DFT results

- Ba3MgO in Pm-3m, cubic, (111) facet, top layer a half-occupied layer of O, then Ba3Mg: r2SCAN+rVV10 work function 2.88 eV
- HfTi2O in Cmmm, orthorhombic, (010) facet, top layer Ti, then Ti: r2SCAN work function 3.48 eV
- Ca6Ag16N in Im-3m, (211) surface, ending in Ag over 2 Ca: r2SCAN work function 3.22 eV
- Y4As2TeSe in P2/m, (10-1) surface, ending in Y over AsSe: r2SCAN+rVV10 work function 2.80 eV
- LaAg2 in Imma, orthorhombic, (101) facet, top layer 2 Ag, then La: r2SCAN work function 3.95 eV
- ZnTi3N2 in P63/mmc, hexagonal, (10-10) facet, top layer 0.5 Zn (out of ZnTi), then Ti (out of TiN), N (out of TiN), Zn0.5Ti (out of ZnTi) and TiN: r2SCAN work function 3.34 eV
- BiInS2 in C2/m, monoclinic, (001) facet, top layer Bi, then S: r2SCAN+rVV10 work function 3.98 eV
- Cs2Mo3As3 in P-6m2, (10-10) surface, ending in half a plane of Cs over Cs: r2SCAN+rVV10 work function 1.50 eV
- SrPtZn in Pnma, orthorhombic, (001) facet, top layer Sr, then Pt: r2SCAN work function 2.35 eV
- Sr2Ag2SbP in P-6m2, hexagonal, (0001) facet, top layer a half-occupied layer of Sr, then AgP: r2SCAN+rVV10 work function 1.82 eV
- Ba3GaO in Pnma, orthorhombic, (010) facet, top layer BaGa, then Ba: r2SCAN+rVV10 work function 2.52 eV
- SrCa2Ag2Al7 in R-3m, (0001) surface, ending in Ca over 3 Al: r2SCAN work function 1.68 eV
- L21 Co2NbGa, (111) facet, top layer a half-occupied layer of Ga, then Co: r2SCAN work function 4.76 eV
- Cr7Al45 in C2/m, monoclinic, (100) facet, top layer 2 Al, then Al and Al: r2SCAN work function 4.48 eV
- IrPt3Si4 in Pm, (100) surface, ending in Si over 2 Pt: r2SCAN work function 5.10 eV
- CoNi7Si8 in P-1, triclinic, (01-1) facet, top layer Ni, then Si, Si and Ni: r2SCAN work function 4.75 eV
- CuInTiS4 in Imma, (011) surface, ending in half a plane of In over Cu: r2SCAN work function 5.52 eV
- Sr3Pd4Bi4 in Immm, orthorhombic, (010) facet, top layer Sr3Pd4Bi4, then Sr3Pd4Bi4: r2SCAN+rVV10 work function 3.79 eV
- Fe6GaGe in P4/mmm, tetragonal, (001) facet, top layer 2 Fe, then FeGa: r2SCAN work function 4.62 eV
- La5Si4 in P41212, (110) surface, ending in half a plane of La over 2 Si: r2SCAN work function 2.56 eV
- Tb4FeGa12 in Im-3m, cubic, (100) facet, top layer Tb4Ga2, then Ga: r2SCAN work function 3.00 eV
- Zr2Pd3Cu in P4mm, tetragonal, (100) facet, top layer a half-occupied layer of ZrPd2, then ZrPdCu: r2SCAN work function 4.17 eV
- Rb2SbBr6 in Fm-3m, cubic, (331) facet, top layer 2 Br (out of RbBr3), then RbBr (out of RbBr3) and Sb: r2SCAN+rVV10 work function 5.61 eV
- BaAs2 in Pc, (011) surface, ending in As over As: r2SCAN+rVV10 work function 3.43 eV